{"formula": "SiC: 4H-SiC with 1 Al and 2 C added, and 2 Si removed, in charge state −1, structure e77e00", "xc": "r2SCAN", "energy from the start [eV]": -4.80}